DFT results

Task: estimate the HSE06 result for Cu4Mg2SiGeS8 (space group Amm2).
Answer: theoretical energy band gap 2.41 eV

Task: estimate the HSE06 result for a (100)-oriented surface of InAlS2 (indium aluminum sulfide) (space group C2) (film thickness 20.0 Å).
Answer: theoretical energy band gap 1.63 eV

Task: estimate the HSE06 result for an intermetallic Ti5PtZn2(100) slab (space group I4/mmm) (film thickness 3.8 Å).
Answer: theoretical energy band gap 0.00 eV

Task: estimate the HSE06 result for a (001)-oriented surface of Fe3N2 (iron nitride) (space group Pnma) (film thickness 11.0 Å).
Answer: theoretical energy band gap 0.00 eV

Q: What does r²SCAN give for a (001)-oriented film of intermetallic Li2CuSn2 (ca. 10 Å thick, outermost lithium exchanged for silver)?
A: The theoretical energy band gap is 0.00 eV.

Task: estimate the vdW-DF3-opt2 result for a (11-20)-oriented surface of LiBaP (lithium barium phosphide) (space group P6_3/mmc) (film thickness 9.0 Å).
Answer: theoretical energy band gap 0.67 eV

Task: estimate the HSE06 result for a (100)-oriented surface of GdNi4As2 (gadolinium nickel arsenide) (space group P4_2/mnm) (film thickness 10.8 Å).
Answer: theoretical energy band gap 0.00 eV

As measured, ScN (Fm-3m) has a band gap of 0.9 eV.
Q: What does WC give for rock-salt ScN (space group Fm-3m)?
A: The theoretical energy band gap is 0.00 eV.

Task: estimate the r2SCAN+SOC result for a (10-10)-oriented surface of Hf3Cu4Si2 (hafnium copper silicide) (space group P-62m) (film thickness 21.6 Å).
Answer: theoretical energy band gap 0.00 eV

Task: estimate the r²SCAN result for Cu2MnGeTe4 (space group Fmm2).
Answer: theoretical energy band gap 0.00 eV

Task: estimate the r2SCAN+rVV10 result for CaScSe2 (calcium scandium selenide) (space group P4/nmm).
Answer: theoretical energy band gap 0.00 eV

Q: What does vdW-DF-C09 give for a CdZn4Se3Te2(010) slab (space group Imm2) (film thickness 8.4 Å)?
A: The theoretical energy band gap is 1.41 eV.

Q: What does HISS give for an intermetallic CaCu2Al2(100) slab (space group I4/mmm) (film thickness 4.1 Å)?
A: The theoretical energy band gap is 0.00 eV.

Q: What does r2SCAN0 give for Ba3ScAlO6 (barium scandium aluminum oxide) (space group Cmcm)?
A: The theoretical energy band gap is 4.04 eV.

Q: What does GW (G₀W₀@r2SCAN) give for a free-standing 2D crystal of In2Si2TeS5?
A: The theoretical energy band gap is 3.32 eV.

Task: estimate the r²SCAN result for intermetallic MgZr2Mo (space group P4/mmm).
Answer: theoretical energy band gap 0.00 eV

Task: estimate the r²SCAN result for Ca3InO (space group Pm-3m).
Answer: theoretical energy band gap 0.00 eV

Q: What does TASK give for In2Al3P5 (indium aluminum phosphide) (space group C2)?
A: The theoretical energy band gap is 2.60 eV.

Q: What does HSE06 give for an intermetallic Hf4RuRh3(100) slab (space group I4/mmm) (film thickness 9.0 Å)?
A: The theoretical energy band gap is 0.00 eV.

Q: What does LDA give for InAl4As2Sb3 (space group Cm)?
A: The theoretical energy band gap is 0.00 eV.

Task: estimate the HSE06 result for a (110)-oriented surface of CuAlGe (copper aluminum germanide) (space group F-43m) (film thickness 4.1 Å).
Answer: theoretical energy band gap 0.00 eV

Q: What does HISS give for Ge6SnSe8 (space group R-3)?
A: The theoretical energy band gap is 1.01 eV.

Task: estimate the HSE03 result for a BeZn3S2Se2(11-20) slab (space group R3m) (film thickness 7.6 Å).
Answer: theoretical energy band gap 3.35 eV

Q: What does HSE06+D3(BJ) give for TiSTe (space group R-3m)?
A: The theoretical energy band gap is 0.00 eV.